Calculated properties

formula & space group & system & functional & pair binding energy (negative = bound) [eV] \\
\hline
La$_{6}$Cu$_{3}$Zn$_{10}$In$_{2}$Ga$_{9}$ & P2, monoclinic & far configuration & PBEsol & 0.191 \\